Simulation summary

We ran r2SCAN-L on Na2PdBr6 (space group R-3) (remark: doubtful: it includes the strain energy of another functional's geometry) and found that its ΔEf is -1.07 eV atom⁻¹.
We ran SevenNet-0 (machine-learned potential) on BaAgPO4 (space group I-4) and found that its ΔEf is -2.16 eV atom⁻¹.
We ran GGA-PBEsol on Ir7Pt (space group Fmm2) (+1.5% uniaxial strain along [001]) and found that its volume per atom is 14.4 Å3/atom.
We ran r²SCAN on Ru2NiAl (space group Fm-3m) (-1% biaxial strain parallel to (001)) and found that its volumetric mass density is 9.453 g/cc, its average nearest-neighbor distance is 2.542 Å, its shortest Ni nearest-neighbour distance is 2.542 Å, its distance from Ni to its farthest first-shell neighbor is 2.542 Å and its strain component in the direction normal to (001) is 1.358 %.
We ran MACE-MPA-0 (machine-learned potential) on TiTe3 (space group P4/mmm) and found that its GH is 12.56 GPa, its polycrystalline Young's modulus (Hill) is 34.70 GPa, its second-order elastic constant C11 is 65.11 GPa, its second-order elastic constant C12 is 57.01 GPa, its second-order elastic constant C13 is 21.28 GPa and its second-order elastic constant C33 is 111.3 GPa.
We ran GGA-PBEsol on ordered Cd0.6Hg0.4S0.6Te0.4 (space group I-4m2) (remark: without LO-TO splitting) and found that its maximum zone-center phonon frequency (no LO-TO splitting) is 259 cm^-1.
We ran HSE on CrPt12Zn3 (space group P4/mmm) (-1% biaxial strain parallel to (001)) and found that its near-Fermi-level density of states (DOS, window half-width ≈ 0.4 eV) is 0.589 states/eV per atom, its spin polarisation near the Fermi level is 4.67 %, its largest on-site spin moment is 3.094 μB, its energy difference ΔE with respect to the unstrained lattice is 2.404 meV per atom and its mean in-plane stress σ∥ (positive = tensile) is -2.906 GPa.
When Rh3Au (space group Pm-3m) (with the lattice vectors of Pt3Au) is calculated with GGA-PBEsol, the lowest zone-center optical phonon frequency (negative if imaginary) is 108.9 cm^-1.